Simulation summary

r²SCAN+rVV10 predicts that TiTe3 (space group P21/m) has a computed band gap of 0.0 eV.
r2SCAN predicts that tetragonal V4C (space group I41/amd, no. 141) has a computed band gap of 0.0 eV.